tetragonal V$_{3}$Cr (P4/mmm) was studied in HISS (remark: without LO-TO splitting), where its top optical phonon equals 353 cm-1.

tetragonal Ga$_{2}$PBi (I$\bar{4}$2d) was studied in PBEsol (remark: without LO-TO splitting), where its top optical phonon equals 343 cm-1.